Relaxed structures from a DFT study of the etch step (*O)2SiF2 + HF(g) + H2O(g) → (*O)SiF3 + *OH + H2O(g) (HF breaking the Si-O back bond, with H2O as the proton's relay; once the site has reacted with 1 HF) on amorphous SiO2 with 1.4 free OH per nm²

They can include metastable forms, forms that only their symmetry keeps from distorting, and reference structures, such as a clean host or a free molecule. Many lattices were held, and may come from another functional. Learned potentials proposed many of the starting structures, and made any amorphous part.

A slab (3 F, 11 H, 58 O and 29 Si atoms), relaxed in r2SCAN+rVV10 with the first 34 atoms held:
101
Lattice="12.0481 0 0 -0.1842 12.0409 0 0 0 25" pbc="T T F"
H 6.495 8.504 6
H 1.397 2.37 6.221
H 5.891 4.253 6.189
H 11.44 11.547 6.235
O 0.269 11.591 6.618
O 0.771 2.226 6.933
O 8.161 3.645 7.092
H 10.633 4.226 7.212
Si 6.606 3.958 7.436
Si 6.571 8.685 7.449
Si 0.771 0.764 7.654
O 7.192 10.182 7.744
H 2.94 4.14 7.884
Si 9.444 3.98 8.027
O 5.941 2.668 8.148
O 7.549 7.546 8.092
O 5.076 8.57 8.086
O 2.237 0.405 8.21
O 6.488 5.182 8.481
O 9.145 0.083 8.704
O 11.695 0.874 8.784
O 9.067 5.368 8.81
O 3.884 10.753 8.875
O 9.703 2.679 8.951
Si 7.654 6.183 8.968
Si 7.948 10.878 9.001
Si 3.326 0.06 9.347
Si 10.2 1.178 9.301
Si 4.285 9.267 9.312
O 8.806 9.659 9.647
O 2.968 8.441 9.835
O 6.863 11.426 10.101
O 5.329 9.28 10.562
O 2.308 11.819 10.685
Si 2.949 4.266 9.357
O 2.973 5.866 9.479
O 4.485 1.147 9.65
Si 5.346 2.512 9.658
O 4.332 3.712 10
O 1.73 3.58 10.215
O 7.367 6.44 10.535
Si 2.859 7.018 10.578
O 6.537 2.601 10.777
O 10.326 1.038 10.886
Si 9.227 9.53 11.224
O 1.428 6.791 11.311
O 4.164 7.016 11.558
O 10.676 10.098 11.624
O 9.066 3.166 11.713
O 9.068 8.009 11.718
Si 7.074 11.531 11.681
Si 1.325 3.26 11.773
O 11.756 3.065 11.885
Si 7.739 7.113 11.949
Si 5.009 8.372 11.911
Si 10.385 2.218 11.998
Si 7.602 2.516 11.993
O 8.141 10.394 12.051
Si 2.059 0.248 12.193
O 7.928 0.905 12.165
O 2.073 1.891 12.259
O 6.464 7.961 12.477
O 0.353 11.838 12.548
O 5.761 11.477 12.606
O 1.734 4.575 12.675
Si 1.244 6.138 12.792
O 4.064 9.251 12.859
Si 11.382 10.654 12.988
O 8.123 6.007 13.06
O 2.874 11.593 13.276
O 10.213 1.44 13.386
O 7.099 3.021 13.442
O 11.799 6.135 13.442
O 0.233 9.426 13.546
O 2.012 7.249 13.716
Si 3.565 10.284 13.988
Si 9.234 0.326 14.148
O 10.201 11.149 14.056
Si 6.044 11.666 14.229
Si 1.269 8.529 14.436
O 7.669 11.332 14.373
Si 8.703 5.816 14.531
F 9.3 4.348 14.628
H 7.83 9.512 14.64
O 6.019 1.112 14.793
Si 7.173 2.26 14.909
O 2.448 9.536 14.916
O 4.873 10.741 14.863
Si 11.478 6.494 15.021
O 9.874 6.8 15.024
O 7.691 8.606 14.98
F 5.239 7.75 15.119
H 6.131 8.08 15.101
O 8.593 1.474 15.16
O 0.276 7.798 15.511
F 7.527 5.867 15.588
H 8.22 8.558 15.785
H 11.426 4.439 15.902
H 6.796 4.185 16.037
O 11.87 5.284 16.013
O 6.837 3.229 16.129
